Computed values

[r2SCAN] trigonal SnGeSiO6 in P312, #149 (remark: signs depend on the cell's orientation): electrooptic constant r22 = -0.08 pm/V, electrooptic constant r41 = -0.05 pm/V
[r2SCAN] rhombohedral LaWN3 (remark: signs depend on the cell's orientation): electrooptic constant r51 = -16.4 pm/V, electrooptic constant r33 = -16.2 pm/V, electrooptic constant r13 = -7.72 pm/V, electrooptic constant r22 = -7.30 pm/V
[r2SCAN] monoclinic GeO2 in Cc, #9 (remark: signs depend on the cell's orientation): electrooptic constant r11 = -1.85 pm/V, electrooptic constant r53 = 1.05 pm/V, electrooptic constant r21 = 0.71 pm/V, electrooptic constant r31 = 0.70 pm/V, electrooptic constant r23 = 0.69 pm/V, electrooptic constant r42 = 0.45 pm/V
[r2SCAN] orthorhombic magnesium tin nitride MgSnN2 in Pna21, #33 (remark: signs depend on the cell's orientation): electrooptic constant r33 = 2.06 pm/V, electrooptic constant r23 = -0.76 pm/V, electrooptic constant r42 = -0.50 pm/V, electrooptic constant r13 = -0.42 pm/V, electrooptic constant r51 = -0.26 pm/V
[r²SCAN and r²SCAN+rVV10] cubic silver bismuth sulfide AgBi5S8 in F-43m, #216 (remark: signs depend on the cell's orientation): electrooptic constant r41 = -2.54 pm/V
[r²SCAN and r²SCAN+rVV10] monoclinic ZnIn2Se2S2 in C2, #5 (remark: signs depend on the cell's orientation): electrooptic constant r63 = -0.09 pm/V, electrooptic constant r52 = -0.02 pm/V
[r2SCAN] rhombohedral bismuth scandium oxide BiScO3 in R3c, #161 (remark: signs depend on the cell's orientation): electrooptic constant r33 = 12.3 pm/V, electrooptic constant r13 = 9.57 pm/V, electrooptic constant r51 = 8.92 pm/V, electrooptic constant r22 = 2.50 pm/V
[r²SCAN and r²SCAN+rVV10] orthorhombic bismuth aluminum selenide BiAlSe3 in Ama2, #40 (remark: signs depend on the cell's orientation): electrooptic constant r42 = -2.94 pm/V, electrooptic constant r51 = 2.73 pm/V, electrooptic constant r23 = -2.65 pm/V, electrooptic constant r33 = -1.27 pm/V, electrooptic constant r13 = 0.81 pm/V
[r2SCAN] triclinic strontium bismuth oxide Sr6Bi2O11 in P1, #1 (remark: signs depend on the cell's orientation): electrooptic constant r53 = 0.48 pm/V, electrooptic constant r11 = -0.34 pm/V, electrooptic constant r23 = -0.33 pm/V, electrooptic constant r21 = 0.25 pm/V, electrooptic constant r13 = 0.24 pm/V, electrooptic constant r42 = 0.21 pm/V
[r²SCAN and r²SCAN+rVV10] hexagonal WMo3Se2S6 in P-6m2, #187 (remark: signs depend on the cell's orientation): electrooptic constant r22 = 0.02 pm/V
[r2SCAN] monoclinic Zn2Ge2As3P in C2, #5 (remark: signs depend on the cell's orientation): electrooptic constant r52 = -2.20 pm/V, electrooptic constant r22 = 0.16 pm/V
[r2SCAN] monoclinic K2Zn2Si8O19 in C2, #5 (remark: signs depend on the cell's orientation): electrooptic constant r12 = -0.87 pm/V, electrooptic constant r43 = -0.36 pm/V, electrooptic constant r22 = 0.34 pm/V, electrooptic constant r32 = -0.24 pm/V, electrooptic constant r61 = -0.23 pm/V, electrooptic constant r52 = -0.18 pm/V